formula	system	method	remark	result
amorphous InGaZnO_x (In/Ga/Zn molar ratio 2/1/1)	Ga atom (bonded to 4 O; 3.12 Å from the defect) at interstitial H (charge -1; as H on metal; nearest metals In at 1.8 Å, In at 2.1 Å, In at 2.8 Å, Ga at 3.1 Å and In at 3.2 Å)	LAK on r2SCAN geometries	such values missed their lab check; a learned potential made the glass; usually not the lowest form at this charge	quadrupole coupling C_Q of ⁷¹Ga 15.8 MHz
interstitial O near the interface of amorphous HfO2 on amorphous InGaZn4O7	1.6 Å into the amorphous HfO2 from interface 2, bonded to 1 O at charge +2, bonded to 1 Hf + 1 In + 2 Zn at charge -2	TASK	one site in one model; shallow levels aren't counted; the defect moves or rebonds away from this site; its depth differs with its charge	stable charge with the Fermi level at the VBM of amorphous InGaZn4O7 2 e; stable charge with the Fermi level at the CBM of amorphous InGaZn4O7 -2 e